Calculated properties

[r²SCAN+SOC] SrAl2Si2O8 (C2/c), holes (remark: The holes are so heavy that they may hop rather than move in bands, which the calculation assumes): Seebeck coefficient at 900 K (doping 1e+18 per cm³) = 827 μV/K, Seebeck coefficient at 900 K (doping 1e+19 per cm³) = 628 μV/K, Seebeck coefficient at 900 K (doping 1e+20 per cm³) = 430 μV/K, Seebeck coefficient at 900 K (doping 1e+21 per cm³) = 235 μV/K